Calculated properties

Within PBEsol on HSE06 geometries, Hf on Zr's site next to Ti on Zr's site in monoclinic ZrO2 (space group P21/c) (charge -2, spin 1, about C1 symmetry, nucleus: O with 2 Zr at 1.98 to 2.08 Å and 1 Ti at 2.15 Å, 2.15 Å from the atom with the most spin) is found to have an isotropic hyperfine parameter a for ¹⁷O of 2.18 MHz, an anisotropic part b of the ¹⁷O hyperfine interaction (A∥ = a$_{iso}$ + 2b) of 0.38 MHz, a ¹⁷O quadrupole coupling constant of 0.33 MHz and an integrated spin magnetization in the atom's Voronoi volume of 0.016 electrons. Within PBEsol on HSE06 geometries, C substituting for O adjacent to Zn substituting for Al in alpha-Al$_{2}$O$_{3}$ (space group R$\bar{3}$c) (charge 0, spin 1/2, about C1 symmetry, nucleus: O with 4 Al at 1.83 to 1.98 Å, 2.5 Å from the atom with the most spin) (remark: this charge is never the stable one) is found to have an isotropic hyperfine parameter a for ¹⁷O of -18.3 MHz, an anisotropic part b of the ¹⁷O hyperfine interaction (A∥ = a$_{iso}$ + 2b) of -10.0 MHz, a ¹⁷O quadrupole coupling constant of 2.35 MHz and an integrated spin magnetization in the atom's Voronoi volume of 0.061 electrons. Within r2SCAN on HSE06 geometries, Nb on Hf's site next to Sr on Hf's site in monoclinic HfO2 (space group P21/c) (charge 0, spin 1/2, about C1 symmetry, nucleus: O with 1 O at 2.08 Å and 4 Hf at 2.19 to 2.46 Å, 2.08 Å from the atom with the most spin) (remark: this charge is never the stable one; in a test radical the isotropic part was over 25% off the all-electron value) is found to have an isotropic hyperfine parameter a for ¹⁷O of -98.5 MHz and an anisotropic part b of the ¹⁷O hyperfine interaction (A∥ = a$_{iso}$ + 2b) of -68.1 MHz.